Computed values

With rev-vdW-DF2, we obtain for the (112̄0) PtSbSr surface (space group P6̄m2) (6.8 Å thick) a near-Fermi-level density of states (DOS, window half-width ≈ 0.2 eV) of 0.802 states/eV per atom. Calculations on AsB₅P₂Sb₂ (space group R3m) with DFT-PBEsol yield a lowest optical-branch frequency at the BZ center (negative for an imaginary mode) of 73.24 1/cm, an orientationally averaged electronic relative permittivity εr,∞ of 10.46 and a zero-frequency electronic refractive index (directional average) of 3.234. With hybrid DFT (HSE06), we obtain for BaGa₆Ir (space group P4/mmm) a near-Fermi-level density of states (DOS, window half-width ≈ 0.4 eV) of 0.323 states/eV per atom. Calculations on BiSSc₂ (space group R3̄m) with DFT (r2SCAN) yield a length of lattice vector a of 3.902 angstrom, a cell length c of 19.97 angstrom, a theoretical density of 6.262 g/cc, an average nearest-neighbor distance of 2.731 angstrom and a shortest interatomic distance of 2.653 angstrom.